amorphous mixed oxide of indium, gallium and zinc in the atomic proportions 2:1:1, O atom (neighbours Ga at 1.98 Å (which has 3 O), In at 2.17 Å (5 O), Zn at 2.17 Å (3 O), In at 2.21 Å (6 O); 2.8 Å from the defect) at an O vacancy holding one H (charge 0; as H on metal; the missing O was bonded to 3 In and 1 Zn; nearest metals Ga at 1.7 Å, In at 1.8 Å, In at 2.3 Å, Zn at 2.9 Å and In at 3.6 Å) by LAK on r2SCAN geometries (remark: a learned potential made the glass; this form is never the stable one in HSE06) → site-projected s spin magnetisation (PAW sphere) 0.009 electrons, n_p↑ − n_p↓ within the atomic PAW sphere 0.062 electrons
amorphous In-Ga-Zn oxide (In:Ga:Zn = 1:3:6), Ga atom (neighbours O at 1.82, 1.83, 1.87 and 1.87 Å; nearest metal Ga at 2.95 Å; 2.91 Å from the defect) at interstitial H (charge 0; as H on metal; nearest metals Zn at 1.8 Å, Zn at 1.8 Å, Ga at 2.9 Å, Ga at 2.9 Å and Zn at 3.2 Å) by LAK on r2SCAN geometries (remark: a learned potential made the glass; the structure isn't a minimum in HSE06; this form is never the stable one in HSE06) → site-projected s spin magnetisation (PAW sphere) -0.001 electrons, n_p↑ − n_p↓ within the atomic PAW sphere -0.002 electrons, atomic d spin population ρ_d within the PAW radius 0.000 electrons
In-Zn-O in the amorphous phase (In:Zn at. ratio 1:2), Zn atom (neighbours O at 1.88, 1.90 and 1.97 Å; H at 1.66 Å; nearest metal Zn at 2.77 Å; 1.66 Å from the defect) at interstitial H (charge 0; as H on metal; nearest metals Zn at 1.7 Å, In at 2.2 Å, Zn at 2.3 Å, Zn at 2.7 Å and In at 3.2 Å) by HSE06 on r2SCAN geometries (remark: a learned potential made the glass; the structure isn't a minimum in HSE06; this form is never the stable one in HSE06) → site-projected s spin magnetisation (PAW sphere) -0.012 electrons, n_p↑ − n_p↓ within the atomic PAW sphere 0.031 electrons, atomic d spin population ρ_d within the PAW radius 0.068 electrons
amorphous mixed oxide of indium, gallium and zinc in the atomic proportions 1:1:4, O atom (neighbours Ga at 1.82 Å (which has 3 O), Ga at 1.89 Å (4 O), Zn at 2.03 Å (5 O); 2.74 Å from the defect) at an O vacancy (charge +1; the missing O was bonded to 1 In, 1 Ga and 1 Zn; nearest metals Ga at 1.7 Å, In at 2.1 Å, Zn at 2.4 Å, In at 3.5 Å and In at 3.5 Å) by HSE06 on r2SCAN geometries (remark: a learned potential made the glass; it may ionize in a larger cell; this form is never the stable one in HSE06) → site-projected s spin magnetisation (PAW sphere) 0.011 electrons, n_p↑ − n_p↓ within the atomic PAW sphere 0.051 electrons
amorphous mixed oxide of indium, gallium and zinc in the atomic proportions 5:1:6, In atom (neighbours O at 2.07, 2.15, 2.19, 2.19, 2.20 and 2.48 Å; nearest metal Zn at 2.91 Å; 5.59 Å from the defect) at an O vacancy holding one H (charge 0; as H on metal; the missing O was bonded to 2 In and 2 Zn; nearest metals In at 2.0 Å, Zn at 2.0 Å, In at 2.2 Å, Zn at 2.7 Å and Ga at 3.6 Å) by HSE06 on r2SCAN geometries (remark: a learned potential made the glass; this form is never the stable one in HSE06) → site-projected s spin magnetisation (PAW sphere) 0.002 electrons, n_p↑ − n_p↓ within the atomic PAW sphere 0.002 electrons, atomic d spin population ρ_d within the PAW radius 0.001 electrons
low-density a-InGaZnO4 model with ρ = 5.53 g·cm⁻³, Ga atom (neighbours O at 1.81, 1.85, 1.85 and 1.93 Å; nearest metal Zn at 2.88 Å; 6.28 Å from the defect) at an O vacancy holding one H (charge 0; as H on metal; the missing O was bonded to 1 In, 1 Ga and 1 Zn; nearest metals Zn at 1.8 Å, In at 2.4 Å, Ga at 2.8 Å, In at 3.2 Å and Zn at 3.4 Å) by LAK on r2SCAN geometries (remark: a learned potential made the glass; it may ionize in a larger cell; this form is never the stable one in HSE06) → site-projected s spin magnetisation (PAW sphere) 0.003 electrons, n_p↑ − n_p↓ within the atomic PAW sphere 0.001 electrons, atomic d spin population ρ_d within the PAW radius 0.001 electrons
In-Zn-O in the amorphous phase (In:Zn at. ratio 1:1), In atom (neighbours O at 2.09, 2.12, 2.19, 2.28 and 2.32 Å; nearest metal Zn at 2.91 Å; 2.0 Å from the defect) at an O vacancy (charge +1; the missing O was bonded to 2 In and 1 Zn; nearest metals In at 1.9 Å, In at 2.0 Å, Zn at 2.1 Å, Zn at 3.4 Å and Zn at 3.4 Å) by HSE06 on r2SCAN geometries (remark: a learned potential made the glass; it may ionize in a larger cell; this form is never the stable one in HSE06) → site-projected s spin magnetisation (PAW sphere) 0.024 electrons, n_p↑ − n_p↓ within the atomic PAW sphere 0.018 electrons, atomic d spin population ρ_d within the PAW radius 0.008 electrons
In-Ga-O in the amorphous phase (In:Ga at. ratio 1:2), Ga atom (neighbours O at 1.77, 1.87, 1.90 and 1.97 Å; nearest metal Ga at 2.65 Å; 4.18 Å from the defect) at an O vacancy (charge +1; the missing O was bonded to 2 In and 2 Ga; nearest metals Ga at 1.8 Å, In at 2.1 Å, In at 2.2 Å, Ga at 2.5 Å and Ga at 3.8 Å) by LAK on r2SCAN geometries (remark: a learned potential made the glass; this form is never the stable one in HSE06) → site-projected s spin magnetisation (PAW sphere) 0.003 electrons, n_p↑ − n_p↓ within the atomic PAW sphere 0.003 electrons, atomic d spin population ρ_d within the PAW radius 0.001 electrons
Ga-Zn-O in the amorphous phase (Ga:Zn at. ratio 1:2), Ga atom (neighbours O at 1.83, 1.86 and 1.90 Å; nearest metal Zn at 2.94 Å; 1.75 Å from the defect) with the most spin in its sphere at an O vacancy (charge +1; the missing O was bonded to 1 Ga and 3 Zn; nearest metals Ga at 1.7 Å, Zn at 1.8 Å, Zn at 2.6 Å, Zn at 2.6 Å and Zn at 3.5 Å) by HSE06 on r2SCAN geometries (remark: a learned potential made the glass; this form is never the stable one in HSE06) → site-projected s spin magnetisation (PAW sphere) 0.096 electrons, n_p↑ − n_p↓ within the atomic PAW sphere 0.107 electrons, atomic d spin population ρ_d within the PAW radius 0.011 electrons
amorphous In-Ga-Zn oxide (In:Ga:Zn = 3:1:2), O atom (neighbours Ga at 1.84 Å (which has 5 O), Zn at 1.93 Å (4 O), In at 2.12 Å (6 O); 2.38 Å from the defect) at interstitial H (charge 0; as H on metal; nearest metals Zn at 1.7 Å, Zn at 1.9 Å, In at 2.7 Å, Ga at 3.1 Å and In at 3.3 Å) by LAK on r2SCAN geometries (remark: a learned potential made the glass; the structure isn't a minimum in HSE06; this form is never the stable one in HSE06) → site-projected s spin magnetisation (PAW sphere) 0.003 electrons, n_p↑ − n_p↓ within the atomic PAW sphere 0.101 electrons
amorphous In-Zn oxide (In:Zn = 5:1), In atom (neighbours O at 2.15, 2.16, 2.17 and 2.23 Å; nearest metal Zn at 2.95 Å; 1.94 Å from the defect) with the most spin in its sphere at an O vacancy (charge +1; the missing O was bonded to 4 In; nearest metals In at 1.9 Å, In at 2.1 Å, In at 2.4 Å, In at 2.9 Å and In at 3.7 Å) by LAK on r2SCAN geometries (remark: a learned potential made the glass; it may ionize in a larger cell; this form is never the stable one in HSE06) → site-projected s spin magnetisation (PAW sphere) 0.107 electrons, n_p↑ − n_p↓ within the atomic PAW sphere 0.069 electrons, atomic d spin population ρ_d within the PAW radius 0.003 electrons
amorphous Ga-Zn oxide (Ga:Zn = 1:5), H atom (neighbours Zn at 1.73 Å (which has 4 O), Zn at 1.80 Å (4 O); nearest O at 2.47 and 2.67 Å) at interstitial H (charge 0; as H on metal; nearest metals Zn at 1.7 Å, Zn at 1.8 Å, Zn at 3.0 Å, Zn at 3.2 Å and Zn at 3.3 Å) by LAK on r2SCAN geometries (remark: a learned potential made the glass; this form is never the stable one in HSE06) → site-projected s spin magnetisation (PAW sphere) 0.148 electrons
In-Ga-O in the amorphous phase (In:Ga at. ratio 1:5), Ga atom (neighbours O at 1.87, 1.87, 1.88 and 1.96 Å; nearest metal Ga at 2.92 Å; 3.53 Å from the defect) at an O vacancy holding one H (charge 0; as H on metal; the missing O was bonded to 3 Ga; nearest metals Ga at 1.7 Å, Ga at 1.8 Å, Ga at 2.2 Å, Ga at 3.4 Å and Ga at 3.5 Å) by LAK on r2SCAN geometries (remark: a learned potential made the glass; it may ionize in a larger cell; this form is never the stable one in HSE06) → site-projected s spin magnetisation (PAW sphere) 0.034 electrons, n_p↑ − n_p↓ within the atomic PAW sphere 0.032 electrons, atomic d spin population ρ_d within the PAW radius 0.010 electrons
amorphous mixed oxide of indium, gallium and zinc in the atomic proportions 4:1:1, H atom (neighbours Zn at 1.75 Å (which has 4 O), Ga at 1.80 Å (4 O), In at 2.40 Å (4 O); nearest O at 2.52 and 2.55 Å) at an O vacancy holding one H (charge 0; as H on metal; the missing O was bonded to 2 In, 1 Ga and 1 Zn; nearest metals Zn at 1.9 Å, In at 1.9 Å, Zn at 2.7 Å, In at 2.7 Å and In at 3.5 Å) by HSE06 on r2SCAN geometries (remark: a learned potential made the glass; it may ionize in a larger cell; this form is never the stable one in HSE06) → site-projected s spin magnetisation (PAW sphere) 0.009 electrons
amorphous mixed oxide of indium, gallium and zinc in the atomic proportions 3:2:1, In atom (neighbours O at 2.10, 2.15, 2.16, 2.21, 2.24 and 2.28 Å; nearest metal Ga at 2.99 Å; 3.65 Å from the defect) at an O vacancy (charge +1; the missing O was bonded to 1 In, 1 Ga and 1 Zn; nearest metals Zn at 2.1 Å, In at 2.4 Å, Ga at 2.4 Å, Ga at 2.6 Å and Zn at 3.2 Å) by HSE06 on r2SCAN geometries (remark: a learned potential made the glass; this form is never the stable one in HSE06) → site-projected s spin magnetisation (PAW sphere) 0.002 electrons, n_p↑ − n_p↓ within the atomic PAW sphere 0.001 electrons, atomic d spin population ρ_d within the PAW radius 0.000 electrons
Ga-Zn-O in the amorphous phase (Ga:Zn at. ratio 1:1), Ga atom (neighbours O at 1.81, 1.85 and 1.90 Å; H at 1.62 Å; nearest metal Zn at 3.00 Å; 1.62 Å from the defect) at an O vacancy holding one H (charge 0; as H on metal; the missing O was bonded to 2 Ga and 1 Zn; nearest metals Zn at 1.8 Å, Ga at 1.9 Å, Ga at 2.1 Å, Zn at 3.4 Å and Ga at 3.5 Å) by DFT-r2SCAN (remark: a learned potential made the glass; this form is never the stable one in HSE06) → site-projected s spin magnetisation (PAW sphere) 0.023 electrons, n_p↑ − n_p↓ within the atomic PAW sphere 0.028 electrons, atomic d spin population ρ_d within the PAW radius 0.003 electrons